Simulation summary

Formula & Symmetry & Functional & Heat of formation [eV atom⁻¹] \\
\hline
tetragonal Ti$_{3}$Cu$_{2}$ & No. 129 & r2SCAN & -0.11 \\
Ag2CdGeTe4 & I-4 & HSE06+D3 & -0.16 \\